Calculated properties

According to GGA-PBEsol, ordered Cs0.75Rb0.25F in Pm-3m has a density of 4.567 g/cm³, a mean distance to the nearest neighbour of 2.942 Å, a lattice constant a of 5.884 Å, a mean distance from Rb to its 6 nearest neighbours of 2.942 Å and a mean distance from Cs to its 6 nearest neighbours of 2.942 Å.
At the PBE+D3(BJ) level, In9Al2GaTe3Se9 in P31m shows a density of 5.220 g/cm³, a mean distance to the nearest neighbour of 2.655 Å, a lattice constant a of 6.993 Å, a lattice constant c of 16.90 Å, a mean distance from Ga to its 4 nearest neighbours of 2.676 Å and a mean distance from Al to its 4 nearest neighbours of 2.655 Å.